formula & case & theory & remark & result \\
\hline
Ru–H bond scission of RuH* to Ru* + H* over Ru(0001) & - & harmonic transition-state theory on optB88-vdW//rev-vdW-DF2 & the same calculation in rev-vdW-DF2 missed its lab check on barriers & log10(kf/s⁻¹) at 200 °C 11.8; log10(kf/s⁻¹) at 300 °C 12.0; log10(kf/s⁻¹) at 400 °C 12.2; log10 of the site-normalized backward rate constant in s⁻¹ at unit coverages, 300 °C 10.2 \\
splitting of chemisorbed SiH3F into adsorbed SiH2F and a hydrogen adatom on Si-terminated TaSi2(10-12) & - & harmonic transition-state theory on r2SCAN+rVV10//rev-vdW-DF2 & the same calculation in rev-vdW-DF2 missed its lab check on barriers & log10(kf/s⁻¹) at 200 °C 12.7; log10(kf/s⁻¹) at 300 °C 12.8; log10(kf/s⁻¹) at 400 °C 12.9; log10 of the site-normalized backward rate constant in s⁻¹ at unit coverages, 300 °C 9.7; common logarithm of the reaction probability per molecule striking the surface from the gas at 300 °C 0.0 \\
dissociation of adsorbed SiH into adsorbed H and Si on Ir(111) & - & harmonic transition-state theory on RPBE//rev-vdW-DF2 & the saddle is mainly another motion than the bond's breaking & log10(kf/s⁻¹) at 200 °C 5.4; log10(kf/s⁻¹) at 300 °C 6.8; log10(kf/s⁻¹) at 400 °C 7.7; log10 of the site-normalized backward rate constant in s⁻¹ at unit coverages, 300 °C 7.4 \\
cyclo[C(CHCH)CCHCHCHCH]_ad + O_ad → cyclo[C(CHCH)CCCHCHCH]_ad + OH_ad on the (321) surface of Mo & - & harmonic transition-state theory on r2SCAN+rVV10//rev-vdW-DF2 & the same calculation in rev-vdW-DF2 missed its lab check on barriers & common logarithm of the rate constant of the forward reaction in s⁻¹ per site, at 200 °C and unit coverages 1.7; common logarithm of the rate constant of the forward reaction in s⁻¹ per site, at 300 °C and unit coverages 3.7; common logarithm of the rate constant of the forward reaction in s⁻¹ per site, at 400 °C and unit coverages 5.1; log10 of the site-normalized backward rate constant in s⁻¹ at unit coverages, 300 °C 1.8 \\
CH3NH_ads → CH3N_ads + H_ads on silicon-terminated TiSi2(111) with the C54 structure & - & harmonic transition-state theory on r2SCAN+rVV10//rev-vdW-DF2 & the same calculation in rev-vdW-DF2 missed its lab check on barriers & log10(kf/s⁻¹) at 200 °C 3.1; log10(kf/s⁻¹) at 300 °C 4.9; log10(kf/s⁻¹) at 400 °C 6.1; log10 of the site-normalized backward rate constant in s⁻¹ at unit coverages, 300 °C 4.1 \\
the reaction Mo((CH3)3CN)(NH)* → Mo((CH3)3CN)* + NH* on Mo/N-terminated β-Mo2N(001) & - & harmonic transition-state theory on rev-vdW-DF2 & this method missed its lab check on barriers; the program warned about an electronic state & log10(kf/s⁻¹) at 200 °C -3.3; log10(kf/s⁻¹) at 300 °C -0.4; log10(kf/s⁻¹) at 400 °C 1.5; log10 of the site-normalized backward rate constant in s⁻¹ at unit coverages, 300 °C 7.0 \\
CH3CHCHC* → CH2CHCHC* + H* on Al/Ni-terminated NiAl(110) & - & harmonic transition-state theory on rev-vdW-DF2 & this method missed its lab check on barriers & log10(kf/s⁻¹) at 200 °C 5.1; log10(kf/s⁻¹) at 300 °C 6.5; log10(kf/s⁻¹) at 400 °C 7.5; log10 of the site-normalized backward rate constant in s⁻¹ at unit coverages, 300 °C 7.9 \\
decomposition step of surface-bound cyclic CCH2CH2CHCHCH2CH2CH to cyclic CCH2CH2CHCHCHCH2CH plus adsorbed H on Rh(211) & - & harmonic transition-state theory on optB88-vdW//rev-vdW-DF2 & the same calculation in rev-vdW-DF2 missed its lab check on barriers & log10(kf/s⁻¹) at 200 °C 8.8; log10(kf/s⁻¹) at 300 °C 9.5; log10(kf/s⁻¹) at 400 °C 10.0; log10 of the site-normalized backward rate constant in s⁻¹ at unit coverages, 300 °C 6.0 \\
loss of one Cl atom from adsorbed SiBrCl2 to the surface, forming SiBrCl* and Cl*, on Si-terminated MoSi2(112) in the tetragonal phase & - & harmonic transition-state theory on r2SCAN+rVV10//rev-vdW-DF2 & the same calculation in rev-vdW-DF2 missed its lab check on barriers; the saddle is mainly another motion than the bond's breaking & log10(kf/s⁻¹) at 200 °C 9.7; log10(kf/s⁻¹) at 300 °C 10.1; log10(kf/s⁻¹) at 400 °C 10.4; log10 of the site-normalized backward rate constant in s⁻¹ at unit coverages, 300 °C 6.7 \\
reaction Cu(hfac)* → Cu(CF3C(O)CC(CF3)O)* + H* on Cu(111) & hfac: hexafluoroacetylacetonate & harmonic transition-state theory on optB88-vdW//rev-vdW-DF2 & the same calculation in rev-vdW-DF2 missed its lab check on barriers & log10(kf/s⁻¹) at 200 °C -11.6; log10(kf/s⁻¹) at 300 °C -7.2; log10(kf/s⁻¹) at 400 °C -4.1; log10 of the site-normalized backward rate constant in s⁻¹ at unit coverages, 300 °C -0.4 \\
Al(C2H5)3* → Al(C2H5)2* + C2H5* on I-precovered, Al-terminated Al3Ti(110) (6.4 I/nm²) & lateral cell area: 1.4 nm² & harmonic transition-state theory on r2SCAN+rVV10//rev-vdW-DF2 & the same calculation in rev-vdW-DF2 missed its lab check on clean surfaces' barriers; the barrier may be too high, as the path starts above the reactants' lowest state; may be too fast, as any rise to the separated fragments isn't counted & log10(kf/s⁻¹) at 200 °C -11.0; log10(kf/s⁻¹) at 300 °C -7.2; log10(kf/s⁻¹) at 400 °C -4.6; log10 of the reactive sticking coefficient at 300 °C, neglecting site blocking by the layer -18.6 \\
reaction CH3C(CH2)CH3* → CH3C(CH2)CH2* + H* on Al-terminated RuAl(100) precovered with 1.9 tmm per nm² & 1.07 nm² cell, tmm: trimethylenemethane & harmonic transition-state theory on rev-vdW-DF2 & this method missed its lab check on clean surfaces' barriers & log10(kf/s⁻¹) at 200 °C 3.5; log10(kf/s⁻¹) at 300 °C 5.2; log10(kf/s⁻¹) at 400 °C 6.3; log10 of the site-normalized backward rate constant in s⁻¹ at unit coverages, 300 °C 1.3 \\
splitting of chemisorbed Ta(CH3)3Cl into adsorbed Ta(CH3)3 and a chlorine adatom on Al-terminated Al3Ta(110) & - & harmonic transition-state theory on optB88-vdW//rev-vdW-DF2 & the same calculation in rev-vdW-DF2 missed its lab check on barriers & log10(kf/s⁻¹) at 200 °C 8.1; log10(kf/s⁻¹) at 300 °C 9.0; log10(kf/s⁻¹) at 400 °C 9.6; log10 of the site-normalized backward rate constant in s⁻¹ at unit coverages, 300 °C 10.5 \\
the reaction WO2Cl* → WO2* + Cl* on W(110) & - & harmonic transition-state theory on optB88-vdW//rev-vdW-DF2 & the same calculation in rev-vdW-DF2 missed its lab check on barriers & log10(kf/s⁻¹) at 200 °C 7.8; log10(kf/s⁻¹) at 300 °C 8.6; log10(kf/s⁻¹) at 400 °C 9.2; log10 of the site-normalized backward rate constant in s⁻¹ at unit coverages, 300 °C 4.8 \\
BBB* → B2* + B* step on the Si-terminated IrSi(011) slab (axes b < a < c) & - & harmonic transition-state theory on RPBE//rev-vdW-DF2 & the saddle has no imaginary mode on a rigid slab & log10(kf/s⁻¹) at 200 °C 5.9; log10(kf/s⁻¹) at 300 °C 7.1; log10(kf/s⁻¹) at 400 °C 8.0; log10 of the site-normalized backward rate constant in s⁻¹ at unit coverages, 300 °C 9.1 \\
AlCl4* → AlCl3* + Cl* on Al/Co-terminated CoAl(110) & - & harmonic transition-state theory on rev-vdW-DF2 & this method missed its lab check on barriers; a bond is so stretched that an adsorbate may be little more than its pieces; the barrier may be too low, as DFT didn't follow the whole path & log10(kf/s⁻¹) at 200 °C 9.3; log10(kf/s⁻¹) at 300 °C 9.8; log10(kf/s⁻¹) at 400 °C 10.2 \\